Computed values

compound; space group; method; result
TiFe5Si2; P4/mmm; r²SCAN; "mass per unit volume 7.28 g/cc; atomisation energy per atom 4.97 eV per atom; electronic density of states at the Fermi level N(EF) 0.444 per eV per atom"
LaTiTaO6; P312, trigonal; HSE06; net spin moment 0.00 μ_B/atom